Calculated properties

cubic V3Sb(111) deposited on rhombohedral RbTmS2(0001)
functional: r²SCAN+rVV10
remark: this method failed a lab check: work of separation
work of separation: 0.29 J/m²

orthorhombic VB(010) deposited on cubic GaN(110)
functional: r²SCAN+rVV10
remark: this method failed a lab check: work of separation
work of separation: 3.70 J/m²

Tl(0001) on a ZrC(001) substrate
functional: r²SCAN+rVV10
work of separation: 1.17 J/m²
work of adhesion (at most twice the metal's surface energy): 0.94 J/m²
contact angle: 0 degrees
spacing: 2.66 Å

tetragonal MoSi2(110) deposited on orthorhombic ZrGe2(010)
functional: r²SCAN+rVV10
work of separation: 3.25 J/m²
shortest distance across: 2.60 Å
contact potential: 0.48 eV

cubic LaPd3(110) deposited on cubic Mo3Ge(110)
functional: r²SCAN+rVV10
work of separation: 4.27 J/m²
shortest distance across: 2.59 Å
contact potential: 0.31 eV

cubic LaMg(100) deposited on rhombohedral LiPb(10-11)
functional: r²SCAN+rVV10
work of separation: 1.80 J/m²
shortest distance across: 3.18 Å
contact potential: -1.57 eV

orthorhombic Sb2S3(100) deposited on half-Heusler ZrCoBi(110)
functional: r²SCAN+rVV10
work of separation: 1.69 J/m²
shortest distance across: 2.23 Å
interface dipole: 0.77 eV

P-AuBr(001) deposited on trigonal La2O2Se(01-11)
functional: r²SCAN+rVV10
work of separation: 0.31 J/m²
shortest distance across: 3.16 Å
interface dipole: -0.05 eV

cubic GaN(110) deposited on rhombohedral Bi2Te3(0001)
functional: r²SCAN+rVV10
work of separation: 0.36 J/m²
shortest distance across: 2.98 Å
interface dipole: 0.44 eV

Os(0001) on a Hf-terminated HfB2(0001) substrate
functional: r²SCAN+rVV10
work of separation: 5.92 J/m²
work of adhesion (at most twice the metal's surface energy): 5.92 J/m²
contact angle: 51 degrees
spacing: 2.42 Å

cubic LaH2(110) deposited on pyrochlore La2Zr2O7(110)
functional: r²SCAN+rVV10
remark: this method failed a lab check: work of separation
work of separation: 1.40 J/m²

α-MoGe2(001) deposited on cubic ScAuSn(110)
functional: r²SCAN+rVV10
remark: this method failed a lab check: work of separation
work of separation: 2.63 J/m²